First-principles data

WC predicts that a substitutional I impurity at the Cl site (ICl) in a sheet of TlOCl (1 out of 8) (remark: doubtful) has an ionization energy of 7.12 eV.

LDA gives a stannite-type Cu<sub>2</sub>HgGeTe<sub>4</sub>(100) slab (d<sub>slab</sub> = 6.1 Å) an ionization energy of 5.00 eV.